DFT results

Calculations on the band of the rock of AsH2 bonded to Si (one mode per cell) at the reacting site after the step AsH3(g) → AsH2* + H* (at the two atoms of one dimer (bare Si and bare Si)) on bare Si(001) slab with the (2×1) reconstruction (2.4 nm² cell) with DFT-PBEsol (remark: the product may have lower forms) yield an ω_harm of 606 cm^-1.